First-principles data

* ScMg32Rh31Si32 (space group Cm), no spin: r²SCAN density 5.50 g cm⁻³, crystal binding energy relative to isolated atoms 4.65 eV/atom, density of states at the Fermi energy 0.355 per eV per atom
* Ba2InO3F (space group P4/nmm): r²SCAN density 6.24 g cm⁻³, energy above the convex hull of competing phases -20 meV/atom, crystal binding energy relative to isolated atoms 5.08 eV/atom